First-principles data

an extra Y atom in phosphosilicate glass with one P to eight Si, charge +1, mean over cells' lowest sites / r2SCAN (remark: this method missed its lab check; the glass is a bond-switching model) / separation of the yttrium atom from its closest neighbor 2.05 Å